Calculated properties

With PBEsol+SOC, we obtain for MgCeCu2 (space group P63/mmc) (remark: doubtful: the average over energy may be far from the value at the Fermi level itself, and can even change the other way) an electronic DOS in a window of about ±0.2 eV centered on the Fermi energy of 2.021 states/eV per atom.

With HSE12s, we obtain for Ba<sub>3</sub>Sr<sub>3</sub>Pb<sub>2</sub>SbGe<sub>3</sub> (space group C2, #5) ((010) biaxial strain, ε = -1%) an electronic DOS in a window of about ±0.4 eV centered on the Fermi energy of 0.446 states/eV per atom.